| formula | space group | system | functional | result |
|---|---|---|---|---|
| chalcopyrite zinc silicon diarsenide | - | arsenic-site oxygen | r2SCAN with HSE06 band edges | ZPL energy for electron capture by the 0 charge state 1.03 eV; d<sub>FC</sub> (electron capture, initial charge state 0) 1.07 eV; mean phonon energy of the q → q − 1 electron-capture transition with q = 0 16 meV; lower bound on the Huang–Rhys factor S for electron capture in charge state 0 66.9; classical electron capture barrier ΔE<sub>b</sub> (initial charge 0) 0.00 eV |
| orthorhombic SrSF | Cmce, no. 64 | fluorine monovacancy, defect formation energy minimized over growth conditions | r2SCAN with HSE06 band edges | defect formation energy at the valence band maximum (q = +1) 1.62 eV; defect formation energy at the valence band maximum (q = -1) 2.49 eV; defect formation energy at the valence band maximum (q = -2) 4.58 eV; defect formation energy at the valence band maximum (q = -3) 6.98 eV |